Computed values

Boltzmann equation in r2SCAN+rVV10 predicts that Mg3Ga2Se6 (R3) has an off-diagonal share of the lattice thermal conductivity at 300 K from r2SCAN Boltzmann transport of 2.00 %, a max-to-min anisotropy ratio of the phonon thermal conductivity at 300 K from r²SCAN BTE calculations of 1.08, a smallest eigenvalue of the κ_L tensor at 300 K (r2SCAN-BTE) of 4.14 W/mK, a r2SCAN BTE mode-averaged phonon linewidth normalized by frequency at 300 K of 1.30 % and a r²SCAN+rVV10 κ_l,avg at T = 300 K of 4.25 W/mK.

Boltzmann equation in r2SCAN gives FeB2 (Pnma) an off-diagonal share of the lattice thermal conductivity at 300 K from r2SCAN Boltzmann transport of 0.40 %, a max-to-min anisotropy ratio of the phonon thermal conductivity at 300 K from r²SCAN BTE calculations of 1.13, a smallest eigenvalue of the κ_L tensor at 300 K (r2SCAN-BTE) of 50.64 W/mK, a r2SCAN BTE mode-averaged phonon linewidth normalized by frequency at 300 K of 0.40 %, an average κ_L at 300 K (BTE, r2SCAN) of 53.10 W/mK and a direction-averaged κ_L (r2SCAN, 300 K, 50 nm grains) of 21.0 W/mK.

Boltzmann equation in r2SCAN gives Sr2Zr7O16 (R-3) an off-diagonal share of the lattice thermal conductivity at 300 K from r2SCAN Boltzmann transport of 11.93 %, a max-to-min anisotropy ratio of the phonon thermal conductivity at 300 K from r²SCAN BTE calculations of 1.18, a smallest eigenvalue of the κ_L tensor at 300 K (r2SCAN-BTE) of 5.67 W/mK, a r2SCAN BTE mode-averaged phonon linewidth normalized by frequency at 300 K of 2.32 %, an average κ_L at 300 K (BTE, r2SCAN) of 6.02 W/mK and a direction-averaged κ_L (r2SCAN, 300 K, 20 nm grains) of 2.67 W/mK.

When MgAl2O4 (spinel, Fd-3m) is measured, the thermal conductivity is 14.6 W/(m K) (298 K). Boltzmann equation in r2SCAN gives MgAl2O4 (P21/m) an off-diagonal share of the lattice thermal conductivity at 300 K from r2SCAN Boltzmann transport of 11.91 %, a max-to-min anisotropy ratio of the phonon thermal conductivity at 300 K from r²SCAN BTE calculations of 2.32, a lowest directional κ_L at 300 K (r2SCAN) of 4.79 W/mK, a r2SCAN BTE mode-averaged phonon linewidth normalized by frequency at 300 K of 3.25 % and an average κ_L at 300 K (BTE, r2SCAN) of 7.17 W/mK.

Boltzmann equation in r2SCAN+rVV10 gives 1T-GeS2 an off-diagonal share of the lattice thermal conductivity at 300 K from r2SCAN Boltzmann transport of 1.00 %, a max-to-min anisotropy ratio of the phonon thermal conductivity at 300 K from r²SCAN BTE calculations of 5.77, a smallest eigenvalue of the κ_L tensor at 300 K (r2SCAN-BTE) of 2.10 W/mK, a r2SCAN BTE mode-averaged phonon linewidth normalized by frequency at 300 K of 2.40 % and an average κ_L at 300 K (BTE, r2SCAN) of 8.78 W/mK.

Boltzmann equation in r2SCAN predicts that BaMg2O3 (Immm) has an off-diagonal share of the lattice thermal conductivity at 300 K from r2SCAN Boltzmann transport of 4.06 %, a max-to-min anisotropy ratio of the phonon thermal conductivity at 300 K from r²SCAN BTE calculations of 1.41, a smallest eigenvalue of the κ_L tensor at 300 K (r2SCAN-BTE) of 7.90 W/mK, a r2SCAN BTE mode-averaged phonon linewidth normalized by frequency at 300 K of 1.84 % and a directionally averaged lattice contribution to the thermal conductivity at 300 K (DFT, r2SCAN) of 9.53 W/mK.

Boltzmann equation in r2SCAN gives CaY2O4 (Fd-3m) an off-diagonal share of the lattice thermal conductivity at 300 K from r2SCAN Boltzmann transport of 2.74 %, a max-to-min anisotropy ratio of the phonon thermal conductivity at 300 K from r²SCAN BTE calculations of 1.00, a smallest eigenvalue of the κ_L tensor at 300 K (r2SCAN-BTE) of 16.61 W/mK, a mode-averaged phonon linewidth normalized by frequency at 300 K with the r2SCAN meta-GGA of 1.3 % and an average κ_L at 300 K (BTE, r2SCAN) of 16.61 W/mK.

Boltzmann equation in r2SCAN predicts that MgMn2Sb2 (P-3m1) has an off-diagonal share of the lattice thermal conductivity at 300 K from r2SCAN Boltzmann transport of 8.71 % and a r2SCAN BTE mode-averaged phonon linewidth normalized by frequency at 300 K of 5.18 %.

Boltzmann equation in r2SCAN predicts that ilmenite NaSbO3 (R-3) has an off-diagonal share of the lattice thermal conductivity at 300 K from r2SCAN Boltzmann transport of 2.27 %, a ratio of the largest to the smallest principal lattice thermal conductivity at 300 K calculated with r2SCAN of 3.84, a lowest directional κ_L at 300 K (r2SCAN) of 3.12 W/mK, a mode-averaged phonon linewidth normalized by frequency at 300 K with the r2SCAN meta-GGA of 1.3 % and an average κ_L at 300 K (BTE, r2SCAN) of 9.05 W/mK.

Boltzmann equation in r2SCAN predicts that MgIn2N2 (R-3m) has an off-diagonal share of the lattice thermal conductivity at 300 K from r2SCAN Boltzmann transport of 1.70 %, a max-to-min anisotropy ratio of the phonon thermal conductivity at 300 K from r²SCAN BTE calculations of 1.07, a smallest eigenvalue of the κ_L tensor at 300 K (r2SCAN-BTE) of 9.24 W/mK, a r2SCAN BTE mode-averaged phonon linewidth normalized by frequency at 300 K of 2.78 % and a directionally averaged lattice contribution to the thermal conductivity at 300 K (DFT, r2SCAN) of 9.66 W/mK.

Boltzmann equation in r2SCAN+rVV10 gives SrLa2Se4 (I-42d) an off-diagonal share of the lattice thermal conductivity at 300 K from r2SCAN Boltzmann transport of 12.00 %, a max-to-min anisotropy ratio of the phonon thermal conductivity at 300 K from r²SCAN BTE calculations of 1.02, a smallest eigenvalue of the κ_L tensor at 300 K (r2SCAN-BTE) of 1.75 W/mK, a r2SCAN BTE mode-averaged phonon linewidth normalized by frequency at 300 K of 1.30 % and an average κ_L at 300 K (BTE, r2SCAN) of 1.76 W/mK.

Boltzmann equation in r2SCAN gives Li8GeO6 (P63cm) an off-diagonal share of the lattice thermal conductivity at 300 K from r2SCAN Boltzmann transport of 10.71 %, a max-to-min anisotropy ratio of the phonon thermal conductivity at 300 K from r²SCAN BTE calculations of 1.06, a smallest eigenvalue of the κ_L tensor at 300 K (r2SCAN-BTE) of 7.24 W/mK, a r2SCAN BTE mode-averaged phonon linewidth normalized by frequency at 300 K of 2.40 % and a directionally averaged lattice contribution to the thermal conductivity at 300 K (DFT, r2SCAN) of 7.51 W/mK.